B2 Cr5 Ge1 (space group I4/mcm) was studied in r2SCAN meta-GGA, where its elastic shear modulus equals 139 GPa, its Young's modulus equals 321 GPa, its Poisson's ratio (μ) equals 0.15, its crystal density equals 6.72 g/cm³, its hydrostatic bulk modulus equals 152 GPa and its universal anisotropy equals 0.06.

C9H5ClN2OS (space group P-1) was studied in r2SCAN+rVV10, where its C 2p orbital occupancy per atom equals 2.6, its DOS-weighted average of E − E_VBM over occupied C 2p states equals -5.36 eV, its H 1s orbital occupancy per atom equals 0.6, its DOS-weighted average of E − E_VBM over occupied H 1s states equals -6.13 eV, its O 2p orbital occupancy per atom equals 4.2 and its DOS-weighted average of E − E_VBM over occupied O 2p states equals -6.10 eV.